Relaxed structures from a DFT study of one impact of a neutral 25 eV Ar atom on GaN(0001), with three Cl for every four top Ga atoms; incident along the normal, on a line that passes 1.42 Å from Cl 1.8 Å above the top and 0.16 Å from Ga 0.1 Å below the top

They can include metastable forms, forms that only their symmetry keeps from distorting, and reference structures, such as a clean host or a free molecule. Many lattices were held, and may come from another functional. Learned potentials proposed many of the starting structures, and made any amorphous part.

A slab after an impact (9 Cl, 72 Ga, 9 H and 72 N atoms), relaxed in r2SCAN with the first 33 atoms held:
162
Lattice="-5.5028 9.5311 0 -11.0056 0 0 0 0 30.7" pbc="T T F"
H -9.177 0.01 2
H -11.912 1.589 2
H -9.177 3.168 2
H -3.674 3.187 2
H -6.409 4.766 2
H -3.674 6.345 2
H -9.177 6.364 2
H -11.912 7.943 2
H -9.177 9.522 2
N -3.667 0.003 3.02
N -6.42 1.589 2.954
N -0.921 1.589 3.02
N -9.17 3.18 3.02
N -3.667 3.174 3.02
N -11.923 4.766 2.954
N -6.423 4.766 3.02
N -14.672 6.357 3.02
N -9.17 6.351 3.02
N -11.926 7.943 3.02
N -6.42 7.943 2.954
N -14.672 9.528 3.02
Ga -7.298 0.068 3.603
Ga -10.088 1.589 3.639
Ga -4.665 1.589 3.603
Ga -7.298 3.109 3.603
Ga -12.8 3.245 3.603
Ga -10.167 4.766 3.603
Ga -4.586 4.766 3.639
Ga -12.8 6.286 3.603
Ga -7.298 6.422 3.603
Ga -10.088 7.943 3.639
Ga -4.665 7.943 3.603
Ga -7.298 9.463 3.603
N -1.84 0.007 5.565
N -10.089 1.588 5.564
N -4.58 1.588 5.564
N -7.342 3.184 5.566
N -1.839 3.168 5.564
N -10.082 4.764 5.564
N -4.586 4.765 5.564
N -7.342 6.345 5.565
N -12.845 6.361 5.566
N -15.584 7.941 5.565
N -10.089 7.942 5.564
N -12.845 9.523 5.565
Ga -3.666 0.007 6.223
Ga -6.422 1.589 6.197
Ga -0.925 1.588 6.224
Ga -9.168 3.184 6.226
Ga -3.665 3.168 6.22
Ga -11.924 4.765 6.195
Ga -6.429 4.765 6.224
Ga -9.169 6.345 6.221
Ga -14.671 6.361 6.224
Ga -11.932 7.943 6.224
Ga -6.422 7.942 6.194
Ga -14.671 9.523 6.223
N -9.172 0.002 8.174
N -11.92 1.59 8.177
N -6.42 1.59 8.165
N -9.172 3.176 8.177
N -3.668 3.177 8.172
N -11.923 4.765 8.163
N -6.419 4.766 8.178
N -9.173 6.352 8.173
N -3.668 6.353 8.177
N -11.922 7.944 8.178
N -6.419 7.942 8.162
N -9.17 9.53 8.174
Ga -7.337 0.004 8.823
Ga -10.086 1.589 8.828
Ga -4.588 1.587 8.82
Ga -12.839 3.18 8.821
Ga -7.337 3.175 8.824
Ga -10.092 4.764 8.823
Ga -4.584 4.764 8.823
Ga -12.837 6.351 8.822
Ga -7.338 6.357 8.819
Ga -10.087 7.941 8.822
Ga -4.588 7.944 8.821
Ga -7.335 9.529 8.819
N -7.344 0.003 10.776
N -1.832 0.003 10.771
N -10.083 1.587 10.781
N -4.589 1.584 10.77
N -7.338 3.177 10.779
N -1.838 3.179 10.772
N -10.091 4.758 10.777
N -4.582 4.761 10.773
N -12.837 6.355 10.775
N -7.344 6.355 10.769
N -10.087 7.938 10.771
N -4.586 7.942 10.771
Ga -11.919 1.594 11.413
Ga -6.421 1.587 11.423
Ga -9.172 3.174 11.438
Ga -3.671 3.168 11.42
Ga -11.924 4.763 11.423
Ga -6.419 4.771 11.408
Ga -9.177 6.346 11.423
Ga -3.67 6.355 11.411
Ga -6.42 7.941 11.411
Ga -11.921 7.951 11.411
Ga -14.679 9.526 11.438
Ga -9.172 9.529 11.41
N -11.907 1.611 13.361
N -6.424 1.587 13.375
N -9.161 3.17 13.394
N -3.678 3.151 13.375
N -11.928 4.765 13.379
N -6.405 4.79 13.357
N -9.184 6.331 13.377
N -14.669 6.354 13.366
N -6.423 7.938 13.36
N -11.91 7.973 13.36
N -14.686 9.512 13.39
N -9.167 9.52 13.364
Ga -7.35 0.008 14.041
Ga -1.818 0.015 13.979
Ga -10.083 1.578 14.044
Ga -4.596 1.558 14.038
Ga -7.307 3.202 14.001
Ga -1.847 3.177 14.032
Ga -10.1 4.746 14.048
Ga -4.57 4.757 14.008
Ga -12.825 6.383 13.983
Ga -7.35 6.36 14.024
Ga -10.078 7.93 14.025
Ga -4.601 7.923 14.045
N -1.783 0.047 15.913
N -7.274 3.251 15.942
N -12.797 6.436 15.922
N -7.392 0.028 15.992
N -10.065 1.542 15.997
N -4.629 1.478 16.015
N -1.898 3.172 15.986
N -10.148 4.658 16.028
N -4.546 4.722 15.957
N -7.406 6.363 15.971
N -4.637 7.846 16.02
N -10.057 7.884 15.974
Ga -11.906 1.619 16.628
Ga -9.111 3.102 16.615
Ga -12.018 4.773 16.612
Ga -6.374 4.844 16.602
Ga -14.624 6.281 16.61
Ga -11.885 8.016 16.61
Ga -9.114 9.446 16.607
Ga -6.483 1.607 16.676
Ga -3.723 3.101 16.657
Ga -9.219 6.27 16.679
Ga -6.501 7.935 16.656
Ga -14.718 9.453 16.685
Cl -7.978 2.3 18.53
Cl -13.332 5.363 18.506
Cl -7.937 8.623 18.513
Cl -5.9 5.758 18.592
Cl -11.666 2.179 18.731
Cl -4.334 2.686 18.735
Cl -11.469 8.769 18.652
Cl -9.512 5.72 18.785
Cl -14.989 8.879 18.784
